With LDA, we obtain for hcp Ru (P63/mmc) (-1.5% uniaxial strain along [0001]) (remark: without LO-TO splitting) a highest zone-center phonon of 292 cm⁻¹.
Calculations on fergusonite LuNbO4 (biaxially strained by -1% in the (001) plane) with PBEsol0+SOC (remark: without LO-TO splitting) yield a highest zone-center phonon of 851 cm⁻¹.
With r²SCAN, we obtain for NiMoO3 (R-3, rhombohedral) (biaxially strained by +1% in the (0001) plane) (remark: without LO-TO splitting) a highest zone-center phonon of 656 cm⁻¹.
With r²SCAN, we obtain for In2AlBAs4 (Amm2) (+1.5% biaxial strain in the (001) plane) (remark: without LO-TO splitting) a highest zone-center phonon of 510 cm⁻¹.
Calculations on Au2Al (C2/m) with HSE06 (remark: doubtful: it relaxed to a cell whose proportions differ from the given one's by over 8%; without LO-TO splitting) yield a highest zone-center phonon of 287 cm⁻¹.
Calculations on KBaSb (F-43m, cubic) with HSE06 (remark: without LO-TO splitting) yield a highest zone-center phonon of 117 cm⁻¹.
With r²SCAN, we obtain for ordered BaZn2Al0.5Ga0.5Sn (Amm2, orthorhombic) (remark: without LO-TO splitting) a highest zone-center phonon of 256 cm⁻¹.
With PBEsol, we obtain for RbLiS (P-6m2, hexagonal) (remark: without LO-TO splitting) a highest zone-center phonon of 386 cm⁻¹.
With WC, we obtain for Pt2Mo-type VNi2 (Immm) (remark: without LO-TO splitting) a highest zone-center phonon of 273 cm⁻¹.
With MACE-MPA-0 (machine-learned potential), we obtain for AuInPd (R-3m, rhombohedral) (remark: without LO-TO splitting) a highest zone-center phonon of 156 cm⁻¹.
Calculations on Ca2GeSe4 (Ama2, orthorhombic) with PBEsol (remark: without LO-TO splitting) yield a highest zone-center phonon of 286 cm⁻¹.
Calculations on Lu2CuO4 (Cmce, orthorhombic) (fixed La2CuO4 cell) with PBEsol (remark: without LO-TO splitting) yield a highest zone-center phonon of 547 cm⁻¹.